Calculated properties

## Al2Be3ZnAg2Te8 (P1, no. 1)
a search for surface states (r2SCAN+rVV10) results
theoretical extension of empty surface states into the gap from the conduction band edge: 0.13 eV
theoretical extent of occupied surface states into the band gap: 0.00 eV
theoretical total extent of surface states into the band gap: 0.13 eV

## PbI2 (I41/amd, no. 141)
a search for surface states (r2SCAN+rVV10) results
remark: may differ on a face or cut of like energy
theoretical extension of empty surface states into the gap from the conduction band edge: 0.02 eV
theoretical extent of occupied surface states into the band gap: 0.00 eV
theoretical total extent of surface states into the band gap: 0.02 eV

## Zn3Mg7O10 (P-6m2, no. 187)
a search for surface states (r2SCAN) results
remark: may differ on a face or cut of like energy
theoretical extension of empty surface states into the gap from the conduction band edge: 0.36 eV
theoretical extent of occupied surface states into the band gap: 0.00 eV
theoretical total extent of surface states into the band gap: 0.36 eV

## BeSi4O9 (C2, no. 5)
a search for surface states (r2SCAN) results
theoretical extension of empty surface states into the gap from the conduction band edge: 0.43 eV
theoretical extent of occupied surface states into the band gap: 0.00 eV
theoretical total extent of surface states into the band gap: 0.43 eV

## BeSrPH (P3m1, no. 156)
a search for surface states (r2SCAN) results
theoretical extension of empty surface states into the gap from the conduction band edge: 0.31 eV
theoretical extent of occupied surface states into the band gap: 0.00 eV
theoretical total extent of surface states into the band gap: 0.31 eV

## BeCdTe2 (Pmc21, no. 26)
a search for surface states (r2SCAN+rVV10) results
remark: may differ on a face or cut of like energy
theoretical extension of empty surface states into the gap from the conduction band edge: 0.00 eV
theoretical extent of occupied surface states into the band gap: 0.00 eV
theoretical total extent of surface states into the band gap: 0.00 eV

## Ag2Al6AsP3S4 (P2/m)
a search for surface states (r2SCAN) results
remark: may differ on a face or cut of like energy
theoretical extension of empty surface states into the gap from the conduction band edge: 0.00 eV
theoretical extent of occupied surface states into the band gap: 0.00 eV
theoretical total extent of surface states into the band gap: 0.00 eV

## Ba4Zr3TiO12 (P4/mmm)
a search for surface states (r2SCAN) results
remark: may differ on a face or cut of like energy; the crystal distorts in a learned potential
theoretical extension of empty surface states into the gap from the conduction band edge: 0.23 eV
theoretical extent of occupied surface states into the band gap: 0.70 eV
theoretical total extent of surface states into the band gap: 0.93 eV

## PbBaS2 (P21/c, no. 14)
a search for surface states (r2SCAN+rVV10) results
theoretical extension of empty surface states into the gap from the conduction band edge: 0.00 eV
theoretical extent of occupied surface states into the band gap: 0.00 eV
theoretical total extent of surface states into the band gap: 0.00 eV

## GaAlN2 (Pmc21)
a search for surface states (r2SCAN) results
theoretical extension of empty surface states into the gap from the conduction band edge: 0.52 eV
theoretical extent of occupied surface states into the band gap: 0.24 eV
theoretical total extent of surface states into the band gap: 0.76 eV

## WSiO5 (C2/c, no. 15)
a search for surface states (r2SCAN) results
theoretical extension of empty surface states into the gap from the conduction band edge: 0.00 eV
theoretical extent of occupied surface states into the band gap: 0.43 eV
theoretical total extent of surface states into the band gap: 0.43 eV

## Ba2(SO4)2·H2O (P21/m, no. 11)
a search for surface states (r2SCAN) results
theoretical extension of empty surface states into the gap from the conduction band edge: 0.25 eV
theoretical extent of occupied surface states into the band gap: 0.42 eV
theoretical total extent of surface states into the band gap: 0.68 eV